Simulation summary

S-substituted monoclinic HfO2(-111) (3.1 S/nm² on O sites, starting from the bare surface), recoil ejection of HfS from the surface, kick along the outward normal to the group HfS as a whole with ligands that it shared with its neighbours, which has 4 Hf-O, 1 Hf-S and 1 S-Hf bonds to the surface and whose Hf lies 1.48 Å below the highest atom, 1.31 nm² cell at 0 K / r2SCAN meta-GGA / mean Bader charge on the bonded Hf neighbors before the kick: 2.51 e / mean Bader charge on the bonded O neighbors before the kick: -1.30 e / mean Bader charge on the bonded S neighbors before the kick: -1.16 e